First-principles data

At the HSE06 ΔSCF on r2SCAN+rVV10 geometries level, a Si atom (in a molecule with no bond to the surface; bonded to N and 3 C) of intact adsorbed SiMe3(NEt2) on a-Al₂O₃ functionalized with OH at 7.2 groups/nm² (coverage 0.90 per nm²) (remark: not checked against measurements; one small patch, and a learned potential made the glass; the surface is metastable, as it has a lower form) shows a core-level Si 2p3/2 binding-energy shift (relative to Si bonded to N and 3 C in gaseous SiMe3(NEt2)) of -0.07 eV.